First-principles data

1. InAlP2 in the P-4m2 structure with 12.5% Be occupancy of the Al sublattice (1.4×10²¹ cm⁻³), ordered alloy, periodically repeated neutral dopants, lattice constants fixed at the undoped r2SCAN values, no SOC: LAK on r2SCAN geometries (remark: not checked against measurements) number of free holes per dopant 1
2. GaP (F-43m) with Zn on 6.25% of the Ga sites (1.5×10²¹ cm⁻³), periodic array of neutral dopants, at the undoped r2SCAN lattice, no spin-orbit coupling: LAK on r2SCAN geometries (remark: not checked against measurements) number of free holes per dopant 1
3. InAlP2 in the P-4m2 structure with 12.5% Be occupancy of the In sublattice (1.4×10²¹ cm⁻³), ordered alloy, periodically repeated neutral dopants, lattice constants fixed at the undoped r2SCAN values, no SOC: TASK on r2SCAN geometries (remark: not checked against measurements) number of free holes per dopant 1
4. ZnSe (space group F-43m) doped with 3.4×10²⁰ cm⁻³ Na occupying 1.56% of the Zn sublattice, neutral dopants in a periodic supercell, undoped r2SCAN lattice parameters, without SOC: r²SCAN (remark: not checked against measurements) number of free holes per dopant 1
5. ZnSe (space group F-43m) doped with 6.9×10²⁰ cm⁻³ N occupying 3.12% of the Se sublattice, neutral dopants in a periodic supercell, undoped r2SCAN lattice parameters, without SOC: r²SCAN (remark: not checked against measurements) number of free holes per dopant 1
6. InAlP2 (P-4m2) with Be on 6.25% of the Al sites (6.8×10²⁰ cm⁻³), ordered alloy, periodic array of neutral dopants, at the undoped r2SCAN lattice, no spin-orbit coupling: LAK on r2SCAN geometries (remark: not checked against measurements) number of free holes per dopant 1
7. 1.56 at.% Be-substituted Ge (Fd-3m, impurity density 6.8×10²⁰ cm⁻³), periodically repeated neutral dopants, lattice constants fixed at the undoped r2SCAN values, no SOC, L-point conduction band edge: HSE06 on r2SCAN geometries (remark: not checked against measurements) number of free holes per dopant 2
8. BAs (space group F-43m) doped with 5.7×10²⁰ cm⁻³ Be occupying 1.56% of the B sublattice, neutral dopants in a periodic supercell, undoped r2SCAN lattice parameters, without SOC: TASK on r2SCAN geometries (remark: not checked against measurements) number of free holes per dopant 1
9. F-43m SiGe with [Be_Ge] = 1.5×10²¹ cm⁻³ (6.25% of Ge sites), ordered alloy, periodically repeated neutral dopants, lattice constants fixed at the undoped r2SCAN values, no SOC: HSE06 on r2SCAN geometries (remark: not checked against measurements) number of free holes per dopant 2, calculated band gap of the undoped host 1.091 eV
10. F-43m AlSb with [Ge_Sb] = 1.1×10²¹ cm⁻³ (6.25% of Sb sites), ordered neutral dopants, r2SCAN+rVV10 lattice parameters of the pristine host, spin-orbit coupling neglected: HSE06 on r2SCAN geometries (remark: not checked against measurements) number of free holes per dopant 1, calculated band gap of the undoped host 1.738 eV
11. F-43m GaP with [Ge_P] = 1.5×10²¹ cm⁻³ (6.25% of P sites), neutral dopants in a periodic supercell, undoped r2SCAN lattice parameters, without SOC: HSE06 on r2SCAN geometries (remark: not checked against measurements) number of free holes per dopant 1, calculated band gap of the undoped host 2.263 eV
12. 2H-stacked WS2 (P63/mmc) in which antimony substitutes for 2.08% of the sulfur atoms (impurity density 7.7×10²⁰ cm⁻³), neutral dopants periodically arranged in the layered bulk, cell fixed to the undoped r2SCAN+rVV10 one, spin-orbit interaction omitted: HSE06 on r2SCAN+rVV10 geometries (remark: not checked against measurements) number of free holes per dopant 1, calculated band gap of the undoped host 1.576 eV
13. 2H-stacked MoS2 (P63/mmc) in which arsenic substitutes for 1.56% of the sulfur atoms (impurity density 5.8×10²⁰ cm⁻³), neutral dopants periodically arranged in the layered bulk, cell fixed to the undoped r2SCAN+rVV10 one, spin-orbit interaction omitted: r2SCAN on r2SCAN+rVV10 geometries (remark: not checked against measurements) number of free holes per dopant 1
14. SiGe (space group F-43m) doped with 3.7×10²⁰ cm⁻³ Tl occupying 1.56% of the Si sublattice, ordered alloy, periodically repeated neutral dopants, lattice constants fixed at the undoped r2SCAN values, no SOC: LAK on r2SCAN geometries (remark: not checked against measurements) number of free holes per dopant 1
15. heavily B-doped diamond (Fd-3m, doping concentration 5.5 × 10²¹ cm⁻³, 3.12% of C lattice sites), neutral dopants in a periodic supercell, undoped r2SCAN lattice parameters, without SOC: HSE06 on r2SCAN geometries (remark: not checked against measurements) number of free holes per dopant 1, calculated band gap of the undoped host 5.296 eV